DFT results

β-Si3N4(0001) with 6.0 OH and 6.0 NH per nm², carrying the product of Ru(dmbd)(CO)3 → Ru(dmbd)(CO)2* + CO, H2 adsorbed, A = 1.50 nm² per cell / HSE06-D3(BJ)//r2SCAN+rVV10 (remark: not checked against measurements; the slab has a lower form) / adsorption energy for molecular (undissociated) adsorption, negative if favourable: -0.10 eV
intermediate of the gas-phase ligand exchange NiCp2 + AlH3 → NiHCp + AlH2Cp, spin multiplicity 3, containing both old and new bonds / ωB97X-D3(BJ) / r(Ni–C) of the scissile bond: 2.21 Å / nickel-carbon bond order from Mayer analysis for the bond that the reaction breaks: 0.80 / r(Al–H) of the scissile bond: 1.68 Å / aluminum-hydrogen bond order from Mayer analysis for the bond that the reaction breaks: 0.54 / separation of the nickel and hydrogen atoms between which the reaction forms a bond: 1.65 Å / Mayer bond index of the Ni-H bond that the reaction creates: 0.46
splitting of Mo(C2H5)F4* into co-products MoF4* and C2H5* on the (110) face of molybdenum / rev-vdW-DF2 (remark: this method missed its lab check; DFT didn't follow the whole path) / forward barrier E_a,fwd, referenced to the adsorbed reactant: 0.22 eV
dissociation of SiF3(O2CH) into SiF2(O2CH) and F in the gas phase / r2SCAN-D4//ωB97X-D3(BJ) (remark: not checked against measurements) / BDE at 0 K: 6.66 eV